Calculated properties

Q: What does DD-r²SCAN give for Cr at the Si position (Cr(Si)) in 3C-SiC (total spin moment of 1 μB in the +1 charge state and 2 μB in the 0 charge state) (remark: such values missed their lab check)?
A: The PL FWHM (0 K, electron capture, initial charge +1) is 0.42 eV.

Q: What does DD-r²SCAN give for C on O's site next to La on Hf's site in monoclinic HfO2 [P21/c] (on the O site with 3 Hf neighbours at a mean 2.08 Å, net spin 1 μB at charge +2 and 2 μB at charge +1, in a metastable form at charge +2) (remark: it has rearranged away from the named sites; one charge is never the lowest (negative U); such values missed their lab check)?
A: The PL FWHM (0 K, electron capture, initial charge +2) is 0.61 eV.